DFT results

ordered Cs0.5Na0.5ZnP (P4mm)
functional: DFT (LDA)
remark: doubtful: it includes the strain energy of another functional's geometry
ΔEf: -0.39 eV atom⁻¹